Computed values

| formula | case | theory | remark | result |
|---|---|---|---|---|
| a-Al2O3 (7.2 OH/nm²) | reaction O-H* + BuCCH → O-(BuCCH·H)* (BuCCH = 1-hexyne), in-plane cell area 1.11 nm² | r2SCAN+rVV10 | one patch of a glass that a learned potential made; other bonds change too; the slab has a lower form | H-C distance at the transition state (a bond that the reaction forms) 1.66 Å; C-O distance at the transition state (a bond that the reaction forms) 1.89 Å; O-H distance at the transition state (a bond that the reaction breaks) 1.06 Å; lower bound on the transition state's imaginary frequency 336 cm-1; zero-point correction to the transition-state energy (relative to the separated reactants) 0.00 eV |
| AlN(10-10), with one NH2 on each top Al and one H on each top N | reaction N-AlEt2* + NH3 → N-AlEt(NH2)* + C2H6 (co-reactant's ligand exchange; following N-H* + AlEt3 → N-AlEt2* + C2H6; the grafted Al is bonded to one N and one NH2 of the surface), 0.93 nm² cell | r2SCAN+rVV10 | - | H-C distance at the transition state (a bond that the reaction forms) 1.54 Å; Al-N distance at the transition state (a bond that the reaction forms) 1.94 Å; N-H distance at the transition state (a bond that the reaction breaks) 1.20 Å; Al-C distance at the transition state (a bond that the reaction breaks) 2.39 Å; lower bound on the transition state's imaginary frequency 1097 cm-1 |
| amorphous SiO2 with a methylated surface, used as a model of SiOCH, having 2.8 Si-CH3 and 1.4 OH per square nanometer | reaction O-H* + Ru(PhEt)(Et-chd) → O-Ru(PhEt)(Et-chd·H)* (Ru(PhEt)(Et-chd) = (1-ethyl-1,4-cyclohexadiene)(ethylbenzene)ruthenium), in-plane cell area 1.45 nm² | r2SCAN+rVV10 | one patch of a glass that a learned potential made; the slab may have a lower form | H-C distance at the transition state (a bond that the reaction forms) 1.14 Å; Ru-O distance at the transition state (a bond that the reaction forms) 2.80 Å; O-H distance at the transition state (a bond that the reaction breaks) 2.00 Å; lower bound on the transition state's imaginary frequency 134 cm-1 |
| a-Si3N4 with 4.3 NH2/nm² and 4.3 NH/nm² | reaction C4H7O2* + H* → C3H8 + CO2* at a full inhibitor layer of butanoic acid (bound by nPrCOOH + NH2* → C4H7O2* + NH3; 4.3 per nm²), in-plane cell area 1.16 nm² | r2SCAN+rVV10 | one patch of a glass that a learned potential made; the slab has a lower form | H-C distance at the transition state (a bond that the reaction forms) 1.24 Å; C-C distance at the transition state (a bond that the reaction breaks) 1.98 Å; N-H distance at the transition state (a bond that the reaction breaks) 1.71 Å; lower bound on the transition state's imaginary frequency 654 cm-1; zero-point correction to the activation barrier -0.15 eV |
| otherwise H-terminated InN(0001) | reaction NH3(g) + CH3* → NH2* + CH4(g) (exchange with a surface group; the molecule's H atom bonds to the surface group's C atom, and the rest of the molecule stays on the surface) at a surface In atom, three-quarters of the surface atoms H-terminated, an adjacent In among them, A = 1.30 nm² per cell | r2SCAN+rVV10 | - | H-C distance at the transition state (a bond that the reaction forms) 1.31 Å; N-H distance at the transition state (a bond that the reaction breaks) 1.49 Å; In-C distance at the transition state (a bond that the reaction breaks) 2.43 Å; lower bound on the transition state's imaginary frequency 1132 cm-1 |
| amorphous MoO3 surface bearing 4.1 OH groups per square nanometer, a model of the native oxide on Mo metal | reaction O-H* + HfCp(OMe)3 → O-Hf(OMe)3* + CpH (HfCp(OMe)3 = (cyclopentadienyl)trimethoxohafnium), in-plane cell area 1.46 nm² | r2SCAN+rVV10 | one patch of a glass that a learned potential made | H-C distance at the transition state (a bond that the reaction forms) 1.31 Å; Hf-O distance at the transition state (a bond that the reaction forms) 2.11 Å; O-H distance at the transition state (a bond that the reaction breaks) 1.34 Å; lower bound on the transition state's imaginary frequency 913 cm-1 |
| a-InGaZnO4 with 6.9 OH/nm² | reaction O-H* + O-AlMeCl* → (O)2AlCl* + CH4 (later ligand exchange; following O-H* + AlMe2Cl → O-AlMeCl* + CH4; the grafted Al is bonded to one O and one OH of the surface), in-plane supercell area 1.16 nm² | r2SCAN+rVV10 | one patch of a glass that a learned potential made | H-C distance at the transition state (a bond that the reaction forms) 1.43 Å; O-H distance at the transition state (a bond that the reaction breaks) 1.26 Å; Al-C distance at the transition state (a bond that the reaction breaks) 2.12 Å; lower bound on the transition state's imaginary frequency 1313 cm-1 |
| 4H-SiC(0001) with each outermost Si atom capped by a single OH | reaction O-H* + Ru(EtCp)2 → O-Ru(EtCp)* + EtCpH (Ru(EtCp)2 = bis(ethylcyclopentadienyl)ruthenium), in-plane cell area 0.98 nm² | r2SCAN+rVV10 | crowded by its periodic images; on the hexagonally stacked one of this polytype's two terraces; the saddle covers only part of the step | H-C distance at the transition state (a bond that the reaction forms) 1.09 Å; Ru-O distance at the transition state (a bond that the reaction forms) 2.43 Å; O-H distance at the transition state (a bond that the reaction breaks) 2.34 Å; Ru-C distance at the transition state (a bond that the reaction breaks, shortest of 5) 2.19 Å; Ru-C distance at the transition state (a bond that the reaction breaks, longest of 5) 3.02 Å; lower bound on the transition state's imaginary frequency 78 cm-1 |
| Si(100)-(2×1)-H with singly H-terminated dimer atoms | reaction Si-H* + AlMe2(OiPr) → Si-AlMe(OiPr)* + CH4 (ligand exchange on a hydrogen-ended surface), in-plane supercell area 1.18 nm² | r2SCAN+rVV10 | - | H-C distance at the transition state (a bond that the reaction forms) 1.53 Å; Al-Si distance at the transition state (a bond that the reaction forms) 2.67 Å; Si-H distance at the transition state (a bond that the reaction breaks) 1.86 Å; Al-C distance at the transition state (a bond that the reaction breaks) 2.09 Å; lower bound on the transition state's imaginary frequency 1151 cm-1 |
| hydroxylated rutile-SnO2(110) carrying 4.7 terminal OH nm⁻² and 4.7 bridging OH nm⁻² | reaction O-H* + O-InMe2* → (O)2InMe* + CH4 (later ligand exchange; following O-H* + InMe3 → O-InMe2* + CH4; the grafted In is bonded to one O and one OH of the surface), in-plane supercell area 1.29 nm² | r2SCAN+rVV10 | sensitive to the slab's thickness | H-C distance at the transition state (a bond that the reaction forms) 1.43 Å; In-O distance at the transition state (a bond that the reaction forms) 3.06 Å; O-H distance at the transition state (a bond that the reaction breaks) 1.19 Å; In-C distance at the transition state (a bond that the reaction breaks) 2.39 Å; lower bound on the transition state's imaginary frequency 957 cm-1 |
| otherwise bare GaAs(110) | reaction PH3(g) + CH3* → PH2* + CH4(g) (exchange with a surface group; the molecule's H atom bonds to the surface group's C atom, and the rest of the molecule stays on the surface) at a surface Ga atom, H on an adjacent As, 1.35 nm² surface cell | r2SCAN+rVV10 | - | H-C distance at the transition state (a bond that the reaction forms) 1.41 Å; P-H distance at the transition state (a bond that the reaction breaks) 1.78 Å; Ga-C distance at the transition state (a bond that the reaction breaks) 2.18 Å; lower bound on the transition state's imaginary frequency 1209 cm-1 |
| hydroxylated anatase TiO2(001) surface with a terminal OH density of 4.7 nm⁻² | reaction O-H* + InMe3 → O-InMe2* + CH4 (first ligand exchange), in-plane supercell area 1.28 nm² | r2SCAN+rVV10 | - | H-C distance at the transition state (a bond that the reaction forms) 1.52 Å; In-O distance at the transition state (a bond that the reaction forms) 2.30 Å; O-H distance at the transition state (a bond that the reaction breaks) 1.13 Å; In-C distance at the transition state (a bond that the reaction breaks) 2.35 Å; lower bound on the transition state's imaginary frequency 588 cm-1 |
| hydroxylated monoclinic HfO2(001), with 7.6 bridging OH per nm² | reaction O-H* + AlMe2(OiPr) → O-AlMe(OiPr)* + CH4 (first ligand exchange), A_cell = 1.06 nm² | r2SCAN+rVV10 | - | H-C distance at the transition state (a bond that the reaction forms) 1.26 Å; Al-O distance at the transition state (a bond that the reaction forms) 1.76 Å; O-H distance at the transition state (a bond that the reaction breaks) 1.40 Å; Al-C distance at the transition state (a bond that the reaction breaks) 2.17 Å; lower bound on the transition state's imaginary frequency 614 cm-1 |
| otherwise H-terminated GaN(0001) | reaction NH3(g) + C2H5* → NH2* + C2H6(g) (exchange with a surface group; the molecule's H atom bonds to the surface group's C atom, and the rest of the molecule stays on the surface) at a surface Ga atom, three-quarters of the surface atoms H-terminated, an adjacent Ga among them, A = 1.05 nm² per cell | r2SCAN+rVV10 | - | H-C distance at the transition state (a bond that the reaction forms) 1.29 Å; N-H distance at the transition state (a bond that the reaction breaks) 1.60 Å; Ga-C distance at the transition state (a bond that the reaction breaks) 2.36 Å; lower bound on the transition state's imaginary frequency 1027 cm-1 |
| Ir(111), with a quarter layer of O in fcc hollows (2×2) | reaction Ru(EtCp)2 → C14H17Ru* + H* (dissociative adsorption), in-plane supercell area 1.02 nm² | r2SCAN+rVV10 | - | H-C distance at the transition state (a bond that the reaction breaks) 1.59 Å; lower bound on the transition state's imaginary frequency 828 cm-1 |
| hydroxylated (010) surface of β-Ga2O3 with terminal and bridging OH densities of 5.8 and 5.8 nm⁻², respectively | reaction O-H* + (O)2GaEt* → (O)3Ga* + C2H6 (later ligand exchange; following O-H* + GaEt3 → O-GaEt2* + C2H6 and then O-H* + O-GaEt2* → (O)2GaEt* + C2H6; the grafted Ga is bonded to two O and two OH of the surface), in-plane supercell area 1.37 nm² | r2SCAN+rVV10 | - | H-C distance at the transition state (a bond that the reaction forms) 1.38 Å; O-H distance at the transition state (a bond that the reaction breaks) 1.31 Å; Ga-C distance at the transition state (a bond that the reaction breaks) 2.22 Å; lower bound on the transition state's imaginary frequency 1430 cm-1 |
| bare Ru(0001) | reaction Me* + H* → CH4 (ligand's removal by adsorbed hydrogen; following CH4 → Me* + H*), 1.01 nm² cell | r2SCAN+rVV10 | - | H-C distance at the transition state (a bond that the reaction forms) 1.55 Å; H-Ru distance at the transition state (a bond that the reaction breaks, shortest of 3) 2.25 Å; H-Ru distance at the transition state (a bond that the reaction breaks, longest of 3) 3.77 Å; C-Ru distance at the transition state (a bond that the reaction breaks, shortest of 3) 2.27 Å; C-Ru distance at the transition state (a bond that the reaction breaks, longest of 3) 3.61 Å; lower bound on the transition state's imaginary frequency 1007 cm-1 |
| Mo (110), bare | reaction C6H17N2Si* + H2 → SiMe2(NMe2)2 + H* at a full inhibitor layer of bis(dimethylamino)dimethylsilane (bound by SiMe2(NMe2)2 → SiC6H17N2* + ½ H2; 2.0 per nm²), in-plane cell area 1.54 nm² | r2SCAN+rVV10 | - | H-C distance at the transition state (a bond that the reaction forms) 1.40 Å; H-H distance at the transition state (a bond that the reaction breaks) 2.39 Å; C-Mo distance at the transition state (a bond that the reaction breaks, shorter of two) 2.47 Å; C-Mo distance at the transition state (a bond that the reaction breaks, longer of two) 3.43 Å; N-Mo distance at the transition state (a bond that the reaction breaks, shorter of two) 2.40 Å; N-Mo distance at the transition state (a bond that the reaction breaks, longer of two) 2.48 Å |
| otherwise H-terminated In0.25Ga0.75N(0001) | reaction NH3(g) + CH3* → NH2* + CH4(g) (exchange with a surface group; the molecule's H atom bonds to the surface group's C atom, and the rest of the molecule stays on the surface) at a surface Ga atom, three-quarters of the surface atoms H-terminated, an adjacent Ga among them, A = 1.11 nm² per cell | r2SCAN+rVV10 | one random arrangement of the alloy | H-C distance at the transition state (a bond that the reaction forms) 1.29 Å; N-H distance at the transition state (a bond that the reaction breaks) 1.51 Å; Ga-C distance at the transition state (a bond that the reaction breaks) 2.24 Å; lower bound on the transition state's imaginary frequency 1016 cm-1 |
| hydroxylated m-ZrO2(-111), bridging OH coverage 4.5 nm⁻² | reaction O-H* + HfCp2Me2 → O-Hf(C5H5)2Me* + CH4 (HfCp2Me2 = bis(cyclopentadienyl)dimethylhafnium), in-plane cell area 1.33 nm² | r2SCAN+rVV10 | - | H-C distance at the transition state (a bond that the reaction forms) 1.49 Å; Hf-O distance at the transition state (a bond that the reaction forms) 2.13 Å; O-H distance at the transition state (a bond that the reaction breaks) 1.14 Å; Hf-C distance at the transition state (a bond that the reaction breaks) 2.63 Å; lower bound on the transition state's imaginary frequency 873 cm-1; zero-point correction to the transition-state energy (relative to the separated reactants) -0.03 eV |